gaseous GeH(NMe2), name: (dimethylamido)hydridogermanium by PBE0-D3(BJ)//ωB97X-D3(BJ) (remark: not checked against measurements) → IE_v 8.57 eV, first adiabatic ionization energy 8.22 eV, adiabatic electron affinity 0.33 eV, VDE of the anion 0.56 eV